Calculated properties

Formula	Space group	Case	Method	Remark	Result
Ca₂MgCu₄	I4/mcm	Cd_Mg center, substituted fraction x = 1/4	SevenNet-0 (machine-learned potential)	-	energy of substitution 0.0 eV
SrPtAs	-	(112̄0) slab, roughly 11 angstroms thick, using the ordered phase's crystallographic axes, outermost strontium atoms replaced by barium	HISS+SOC	-	calculated electronic band gap 0.0 eV
FeCo₂Ga	Fm3̄m	Pt_Ga center, substituted fraction x = 1/8	PBEsol+DMFT	-	maximum dynamically screened moment of a d shell in the paramagnetic state 2.624 Bohr magnetons; highest instantaneous on-site magnetic moment of the d electrons 2.822 Bohr magnetons
MoMnFeAl	F4̄3m	Cd_Mn center, substituted fraction x = 1/8	GGA-PBEsol	-	electronic density of states near the Fermi level (within about 0.4 eV) 0.582 states/eV per atom
CaMgPd	-	(100) film, about 14 Å thick, with Sn for the outermost Mg	r²SCAN	doubtful	electronic density of states near the Fermi level (within about 0.2 eV) 0.431 states/eV per atom
Sn4GeC3	P-43m	-	r²SCAN	-	mean atomic volume 19 Å³ per atom
LiFeSi₂O₆ pyroxene	C2/c	Ge_Fe center, substituted fraction x = 1/4	HSE	not the ground state; doubtful: two programs disagree under PBEsol	energy of substitution 1.0 eV
CdSn₂I₆	C2/m	free-standing 2D crystal, 2-layer	rVV10	-	electron affinity 4.3 eV